## [In(H3SiO4)(H2O)5]2+ = [In(H3SiO4)(OH)(H2O)4]+ + H+ (aqueous), ligand, in any protonation state: silicate
LC-ωPBE-D3(BJ)/SMD//B3LYP-D4 with no outer waters and a literature proton hydration energy results
remark: the same calculation in ωB97M-V/SMD missed its lab check; the method's mean absolute error on like measurements is 4.1 log units
pKa at 25 °C: 3.1

## the gas-phase dissociation Mo(NtBu)(NH2)2⁻ → Mo(NH2)2 + NtBu⁻
ωB97M-V//ωB97X-D3(BJ) results
remark: not checked against measurements
dissociation energy at 0 K: 4.94 eV

## β-Si3N4(0001) with 6.0 NH2/nm² and 6.0 NH/nm², band of the Si-N stretch of NH2 bonded to Si (mixed with the motion of the slab's own bonds; one mode per cell) at the reacting site before the step N-H* + SiH3(NiPr2) → N-SiH3* + HNiPr2, cell area 1.5 nm²
r2SCAN+rVV10 results
remark: such values missed their lab check in r2SCAN+rVV10
harmonic wavenumber: 838 cm-1
harmonic wavenumber with D in place of H: 796 cm-1

## monoclinic HfO2, Co_Hf center, spin state with total moment 2 μB for defect charge +1 and 3 μB for defect charge 0, metastable form of the defect at charge 0
DD-r2SCAN + one-dimensional multiphonon theory with HSE06 coupling results
remark: the same atoms are lower as another defect; the spin is unsure; a lower electronic state was found; the host also self-traps holes; such values missed their lab check badly, and real capture can be far faster
direct multiphonon capture cross-section at 300 K (hole capture at charge 0): 1.6e-15 cm²

## amorphous In-Ga-Zn oxide (In:Ga:Zn = 5:1:3), In atom (neighbours O at 2.07, 2.07, 2.09 and 2.17 Å; nearest metal Zn at 3.00 Å; 1.93 Å from the defect) at an O vacancy (charge +1; the missing O was bonded to 4 In; nearest metals In at 1.9 Å, In at 2.1 Å, In at 2.1 Å, In at 2.5 Å and Zn at 3.2 Å)
r²SCAN results
remark: not checked against measurements; a learned potential made the glass; the structure isn't a minimum in HSE06; it may ionize in a larger cell; this method's Ga and In couplings were 30 to 70% too small in two measured radicals; the isotropic part lacks core polarization; this form is never the stable one in HSE06
isotropic ¹¹⁵In hyperfine coupling: 796 MHz
principal ¹¹⁵In hyperfine value (smallest in size): 766 MHz
principal ¹¹⁵In hyperfine value (middle in size): 768 MHz
principal ¹¹⁵In hyperfine value (largest in size): 855 MHz

## gaseous ReO2⁻, triplet, anion of: rhenium dioxide
r2SCAN-D4//ωB97X-D3(BJ) results
remark: the singlet is spin-contaminated, so the true gap is probably about twice this
electronic energy of the singlet relative to the triplet: 0.07 eV

## bond scission of adsorbed CHCCCH that gives CHCCC* and H* on ruthenium (10-15)
optB88-vdW//rev-vdW-DF2 results
remark: not checked against measurements
reaction energy (each species adsorbed separately): 0.04 eV

## Nb(cyclo[CCHCHCHCH])Cp adsorbed on Si-terminated NbSi2(10-12)
rev-vdW-DF2 results
shortest bond from adsorbate Nb to surface Si: 2.70 Å
shortest bond from adsorbate Nb to surface Nb: 2.96 Å
shortest bond from adsorbate C to surface Si: 1.94 Å
shortest bond from adsorbate C to surface Nb: 2.44 Å
longest Nb-C bond length within the adsorbate: 2.44 Å
longest C-C bond length within the adsorbate: 1.48 Å

## a-SiO2 with OH coverage of 4.1 nm⁻², C atom (in C6H14NSi; bonded to 2 H and 2 C; one of 2 alike) of the adsorbed product of the step O-H* + SiMe3(NC4H8) → O-SiMe2(NC4H8)* + CH4, areal coverage of 0.69 per square nanometer
r2SCAN ΔSCF on r2SCAN+rVV10 geometries results
remark: its lab check passed, but had no case like this; one small patch, and a learned potential made the glass; the surface is metastable, as it has a lower form; the product may have lower forms
core-level C 1s binding energy (from the vacuum level of the adsorbate-free surface, calibrated to one measured line): 290.31 eV

## bond scission of adsorbed CH3CH2CH2 that gives CH3CHCH2* and H* on rhodium (211)
RPBE//rev-vdW-DF2 results
remark: not checked against measurements
reaction energy (each species adsorbed separately): -0.38 eV

## reaction Ru(tmm)(CO)3* → Ru(CH2C(CH)CH2)(CO)3* + H* on Al-terminated RuAl(100), tmm: trimethylenemethane
r2SCAN+rVV10//rev-vdW-DF2 results
remark: this method puts whole depositions too far uphill
reaction energy (each species adsorbed separately): -1.12 eV

## pair of neutral Sc atoms in vacuum, lowest state found, referenced to the free atoms
scalar-relativistic Hartree-Fock results
remark: not checked against measurements
interaction energy (1.1 Å apart): 58.08 eV
interaction energy (1.2 Å apart): 40.40 eV
interaction energy (1.3 Å apart): 28.04 eV
interaction energy (1.4 Å apart): 19.60 eV
interaction energy (1.5 Å apart): 13.87 eV
interaction energy (1.6 Å apart): 10.07 eV

## NO on the (110) surface of molybdenum precovered with 10.7 oxygen atoms per nm², surface cell area 1.12 nm²
optB88-vdW//rev-vdW-DF2 results
remark: the same calculation in rev-vdW-DF2 missed its lab check on clean surfaces; the layer rearranges into a higher form than its reference, and a lower one may exist; the layer has a lower arrangement that the search missed
adsorption energy (negative if bound): -3.02 eV
change in adsorption energy from the clean surface (positive if weaker): 0.78 eV

## Lu-substituted wurtzite AlN (33.3% cation-site substitution), σ = 0, single SQS configuration, Al32Lu16N48
r2SCAN+rVV10 results
volume per cation site: 24.26 Å³
c/a ratio: 1.543
mean internal parameter u: 0.3923

## SiO2 on Si0.75Ge0.25(110) pseudomorphic to Si, Si dangling bond (backed by three Si, a centre of the Pb family) near the interface, 0.7 Å into the Si0.75Ge0.25 from interface 2, total charge 0, reaction: Si• + H2 → Si-H + H
r2SCAN+rVV10 results
remark: one path at one site in one model; the released atom ends up bonded, not free; the same calculation in HSE06 missed its lab check
forward barrier: 1.01 eV
reverse barrier: 0.60 eV
reaction energy (final less initial state): 0.41 eV

## gas-phase abstraction Si(CH3)3(N(CH3)2) + OH → Si(CH2)(CH3)2(N(CH3)2) + H2O
transition-state theory with Eckart tunneling on r2SCAN-D4//ωB97X-D3(BJ) results
log10 of the rate constant in cm³ molecule⁻¹ s⁻¹ (100 °C, high-pressure limit): -9.7
log10 of the rate constant in cm³ molecule⁻¹ s⁻¹ (200 °C, high-pressure limit): -10.3
log10 of the rate constant in cm³ molecule⁻¹ s⁻¹ (300 °C, high-pressure limit): -10.8
log10 of the rate constant in cm³ molecule⁻¹ s⁻¹ (400 °C, high-pressure limit): -11.1

## HfRuSi (Ima2), r2SCAN structure, axes c < a < b
r2SCAN + Boltzmann transport with a constant relaxation time results
remark: this method missed its lab check on Hall coefficients for a constant mean free path; so anisotropic that a polycrystal's value can lie far from the mean
ordinary weak-field Hall coefficient at 295 K (negative if electron-like) (field along a): 6.91 ×10⁻¹⁰ m³/C
ordinary weak-field Hall coefficient at 295 K (negative if electron-like) (field along b): 4.05 ×10⁻¹⁰ m³/C
ordinary weak-field Hall coefficient at 295 K (negative if electron-like) (field along c): -3.31 ×10⁻¹⁰ m³/C
ordinary weak-field Hall coefficient at 295 K (negative if electron-like) (averaged over directions): 2.55 ×10⁻¹⁰ m³/C

## the gas-phase dissociative ionization e⁻ + BClI → BCl⁺ + I + 2 e⁻
CCSD(T)//ωB97X-D3(BJ) results
remark: not checked against measurements
thermochemical threshold energy at 0 K: 11.69 eV

## slab model of the orthorhombic Pca21 ZrO2 (111) surface (free-standing, 5 cation layers), polar c axis, -1.5% in-plane biaxial strain, 1 OH⁻ on the P+ face and 1 H⁺ on the P− face per 44 Å²
r2SCAN+rVV10 results
remark: not checked against measurements
surface energy (mean of both faces, relative to the equally strained crystal and free H2O at 0 K): 1.08 J/m2
energy relative to the bulk monoclinic (P21/c) phase without strain and free H2O at 0 K: 353.3 meV per cation
energy of the equally strained crystal that it was cut from relative to the bulk monoclinic (P21/c) phase without strain: 53.5 meV per cation
energy change from the bare film (per pair of charges put on the faces, taking up H2O, negative if favorable): -2.550 eV

## SiI2CH2CHCH2(ads) → CH2CHCH2(ads) + SiI2(ads) on mixed-terminated (Co/Si) CoSi(100)
r2SCAN+rVV10//rev-vdW-DF2 results
remark: the same calculation in rev-vdW-DF2 missed its lab check; a pose with a barely broken bond is lower; close to its periodic image, so may depend on the cell's size; the slab's lower magnetic state isn't used
activation barrier from the adsorbed reactant: 0.75 eV

## clean Cu(111) surface, inhibitor layer of hexanethiol (bound by HexSH → C6H13S* + ½ H2), 1.48 nm² supercell
r2SCAN+rVV10 results
remark: this method missed its lab check on layers' densities and losses
reaction energy per added molecule (from 0 to 0.7 per nm²): -1.84 eV
reaction energy per added molecule (from 0.7 to 1.3 per nm²): -1.85 eV
reaction energy per added molecule (from 1.3 to 2 per nm²): -1.94 eV
reaction energy per added molecule (from 2 to 2.7 per nm²): -1.59 eV
reaction energy per added molecule (from 2.7 to 3.4 per nm²): -1.72 eV
reaction energy per added molecule (from 3.4 to 4 per nm²): -1.79 eV

## Ir (Fm-3m), interstitial He, most stable site, He next to 4 Ir
r²SCAN results
vibrational energy ħω of He in the fixed host (lowest of three modes): 55 meV
vibrational energy ħω of He in the fixed host (middle of three modes): 69 meV
vibrational energy ħω of He in the fixed host (highest of three modes): 98 meV

## As dangling bond backed by one As atom, one Ga atom and one In atom near the Al2O3 interface with the As-terminated (001) face of In0.5Ga0.5As, 1.4 Å into the In0.5Ga0.5As from interface 2, the lower As-terminated (001) face of In0.5Ga0.5As against Al2O3, total charge +1, reaction: As-H + H in a bond of the channel → bare As + H2
HISS results
remark: one path at one site in one model; the bonds that change differ from those named; an end point may not be fully relaxed; more than one step, with one saddle converged; not checked against measurements
energy of the transition state relative to the neutral dangling bond alone, H2 in the gas and a hole at the valence edge of In0.5Ga0.5As: 1.30 eV

## gas-phase dissociation Ru(allyl)(CO)2 → Ru(CO)2 + allyl
ωB97M-V//ωB97X-D3(BJ) results
remark: not checked against measurements
bond dissociation energy at 0 K: 3.22 eV

## amorphous Ga-Zn-O with Ga:Zn = 1:5, O atom (neighbours Ga at 1.83 Å (which has 3 O), Zn at 1.99 Å (4 O), Zn at 2.06 Å (4 O), Zn at 2.11 Å (4 O); 3.25 Å from the defect) at an O vacancy (charge +1; the missing O was bonded to 1 Ga and 3 Zn; nearest metals Ga at 1.8 Å, Zn at 2.3 Å, Zn at 2.3 Å, Zn at 2.4 Å and Zn at 3.5 Å)
LAK on r2SCAN geometries results
remark: not checked against measurements; a learned potential made the glass; this form is never the stable one in HSE06
isotropic ¹⁷O hyperfine coupling: -29.6 MHz
principal ¹⁷O hyperfine value (smallest in size): -21.3 MHz
principal ¹⁷O hyperfine value (middle in size): -21.4 MHz
principal ¹⁷O hyperfine value (largest in size): -46.1 MHz

## amorphous In-Ga-O with In:Ga = 1:1, O atom (bonded to 2 In and 1 Ga at 1.88 to 2.32 Å), pristine structure from quench run 1
r²SCAN results
remark: such values missed their lab check; a learned potential made the glass
quadrupole coupling C_Q of ¹⁷O: 4.77 MHz
field-gradient asymmetry η: 0.33

## Hg2K (Imma, orthorhombic), relaxed using the r2SCAN functional, a the shortest axis and c the longest
r2SCAN + spin-orbit coupling results
mean Fermi velocity: 6.20 ×10⁵ m/s

## SrTiO3 (Pm-3m), cleavage on the (100) plane, cubic perovskite structure, cut between atomic planes 1.95 Å apart, with Sr and O outermost on one side and Ti and O on the other
r2SCAN+rVV10 on r2SCAN geometries results
remark: not checked against measurements; in r2SCAN the structure is unstable, or nearly so, even before it's strained; may depend on the slab's thickness
relaxed work of separation (both faces together, in the 1×1 cell): 2.86 J/m²
rigid work of separation (both faces together, unrelaxed): 3.25 J/m²

## Al_W defect in a free-standing 2H-WSe2 monolayer
r2SCAN+rVV10 results
remark: such values missed their lab check
transition level above valence band (+1/0): -0.12 eV
transition level below conduction band (+1/0): 1.82 eV
transition level relative to the vacuum level (+1/0): -5.46 eV
transition level above valence band (0/-1): 0.95 eV
transition level below conduction band (0/-1): 0.75 eV
transition level relative to the vacuum level (0/-1): -4.39 eV

## gaseous ZnMe(hfac), name: (hexafluoroacetylacetonato)(methyl)zinc
binary-encounter-Bethe (BEB) theory on Hartree-Fock orbitals with an ωB97M-V threshold results
remark: not checked against measurements
peak total electron-impact ionization cross section: 19.9 Å²
electron energy at the peak of the ionization cross section: 108 eV

## HfO2:La (Pca2₁, 6.25% cation-site substitution, 1.56% of O sites vacant for charge balance), (111) film, +1% biaxial strain, Hf30La2O63 SQS cell, single domain, axis 1 = long axis, axis 3 ∥ P (fluorite reference)
PBEsol results
remark: not checked against measurements
piezoelectric constant d33,f of a clamped film (along its normal): -2.13 pm/V

## pair of neutral Os atoms in vacuum, lowest state found, φ defined by V(r) = (Z_1Z_2e²/4πε_0r)φ(r)
scalar-relativistic r2SCAN results
remark: not checked against measurements
screening function (0.45 Å apart): 0.0411
screening function (0.5 Å apart): 0.0321
screening function (0.6 Å apart): 0.0194
screening function (0.7 Å apart): 0.0124
screening function (0.8 Å apart): 0.00806
screening function (0.9 Å apart): 0.00530